DFT results

According to SOGGA, RuNi5Cu2 in P-6m2 has a calculated energy gap of 0.00 eV. At the LDA level, Li4PtO4 in I4/m (remark: doubtful: it relaxed to a cell whose proportions differ from the given one's by over 8%) shows a calculated energy gap of 0.00 eV. At the HSE06 level, tetragonal Cu$_{2}$NdGeP in I4mm, #107 shows a calculated energy gap of 0.00 eV. At the WC level, orthorhombic Sc$_{4}$C in Cmce, #64 shows a calculated energy gap of 0.00 eV. According to GW (G₀W₀@r2SCAN), triclinic C$_{9}$H$_{8}$ClNO$_{3}$ in P$\bar{1}$, #2 (at 3 GPa) has a calculated energy gap of 5.10 eV. According to HSE06+D3(BJ), C4H6N2Te2Ge in Pmmn (at 1 GPa) has a calculated energy gap of 3.20 eV. At the HSE06 level, RaCr2Bi2 in I4/mmm (at 1 GPa) shows a calculated energy gap of 0.00 eV. According to rev-vdW-DF2, orthorhombic TlOCl in Pmmn, #59 has a calculated energy gap of 0.62 eV.